Formula  Symmetry  System  Method  Remark  Result
BH2 adsorbed on the Ru(0001) surface  -  -  rev-vdW-DF2  -  minimum bond length from adsorbed-species boron to surface ruthenium 2.08 Å; minimum bond length from adsorbed-species hydrogen to surface ruthenium 1.85 Å; internal B-H bond length of the adsorbate 1.31 Å
IGZO  P2/m, no. 10  Hg on the Ga site (Hg_Ga), Ga and Zn ordered in rows, charge -1, atom: O with 1 Ga at 1.83 Å, 2 Zn at 1.92 to 2.12 Å and 1 Hg at 2.27 Å, 2.3 Å from the defect  PBEsol ΔSCF on r2SCAN geometries  such values missed their lab check  oxygen 1s core-electron binding energy minus its value at the same site in the defect-free lattice -0.92 eV; O 1s core-level binding energy shift relative to the average over O sites in the perfect crystal -0.66 eV
(Ca, Hf)-codoped w-GaN with Ca on 8.33% and Hf on 8.33% of cation sites  -  (0001) film, +2% epitaxial strain, one Ga40Ca4Hf4N48 SQS supercell  DFT (LDA)  not checked against measurements  static dielectric constant perpendicular to c at fixed strain 11.16; static k value along c at fixed strain 13.18
the Si adatom on Si/Ta-terminated CuAl2-type Ta2Si(101)  -  ideal cut, lowest-energy termination  r2SCAN + transition-state theory with r2SCAN vibrations  this method missed its lab check on pure metals' adatoms; this ideal face wouldn't be stable in equilibrium; the path runs obliquely to this direction  log10 D_defect (cm²/s) at 300 °C, ∥ [-1-11] -21.3